Calculated properties

1. Hf (space group P6$_{3}$/mmc, No. 194), Ir impurity: RPBE on r2SCAN geometries (remark: the same calculation in r2SCAN missed its lab check on differences between solutes) equilibrium activation energy of diffusion by vacancies, from its most stable site 2.93 eV
2. Ti (space group P6$_{3}$/mmc, No. 194), Bi impurity: optB86b-vdW on r2SCAN geometries (remark: the same calculation in r2SCAN missed its lab check on differences between solutes) equilibrium activation energy of diffusion by vacancies, from its most stable site 2.40 eV
3. Ag (space group Fm$\bar{3}$m, No. 225), Ir impurity: r2SCAN (remark: this method missed its lab check on differences between solutes) equilibrium activation energy of diffusion by vacancies, from its most stable site 2.29 eV
4. Au (space group Fm-3m), dissolved Na: optB86b-vdW on r2SCAN geometries (remark: the same calculation in r2SCAN missed its lab check on differences between solutes) equilibrium activation energy of diffusion by vacancies, from its most stable site 1.12 eV